r2SCAN gives Ir5In7 (I4mm) an absorption of a small sphere in water (400 to 700 nm) of 19 μm²/μm³ and an absorption of a small sphere in water (700 to 1350 nm) of 5.3 μm²/μm³.
r2SCAN gives ZrAuGaSn (Pmmm, no. 47) an absorption of a small sphere in water (400 to 700 nm) of 12 μm²/μm³ and an absorption of a small sphere in water (700 to 1350 nm) of 5.9 μm²/μm³.
r2SCAN predicts that Ba$_3$Pd$_3$Zn$_2$ (Cmcm, no. 63) has an absorption of a small sphere in water (400 to 700 nm) of 22 μm²/μm³ and an absorption of a small sphere in water (700 to 1350 nm) of 6.7 μm²/μm³.
r2SCAN gives Ir2WAl (P4/mmm) an absorption of a small sphere in water (400 to 700 nm) of 9.2 μm²/μm³ and an absorption of a small sphere in water (700 to 1350 nm) of 5.6 μm²/μm³.
r2SCAN gives YMg5Ag (Cmcm) an absorption of a small sphere in water (400 to 700 nm) of 15 μm²/μm³ and an absorption of a small sphere in water (700 to 1350 nm) of 3.2 μm²/μm³.
r2SCAN predicts that YScAgAl (F$\bar{4}$3m, no. 216) has an absorption of a small sphere in water (400 to 700 nm) of 19 μm²/μm³ and an absorption of a small sphere in water (700 to 1350 nm) of 6.7 μm²/μm³.
r2SCAN gives SrNiIrCu (R3m, no. 160) an absorption of a small sphere in water (400 to 700 nm) of 12 μm²/μm³ and an absorption of a small sphere in water (700 to 1350 nm) of 5.0 μm²/μm³.
r2SCAN gives Y$_2$MgNi$_2$ (Immm, no. 71) an absorption of a small sphere in water (400 to 700 nm) of 19 μm²/μm³ and an absorption of a small sphere in water (700 to 1350 nm) of 6.2 μm²/μm³.